Simulation summary

Formula	System	Theory	Remark	Result
A-type Sc₂O₃	-	DFT (r2SCAN)	-	directionally averaged hole effective mass (harmonic mean) 0.836 m0
BN	nanosheet, 2L, parallel, top-layer N over bottom-layer B	r2SCAN+rVV10	doubtful	conduction band minimum below the vacuum level 0.90 eV